## Mo(OH) adsorbed on the Mo(321) surface
rev-vdW-DF2 results
remark: some starts fell apart, so it may be short-lived
shortest bond from adsorbate Mo to surface Mo: 2.37 Å
shortest bond from adsorbate O to surface Mo: 2.18 Å
Mo-O bond length within the adsorbate: 2.26 Å
O-H bond length within the adsorbate: 0.97 Å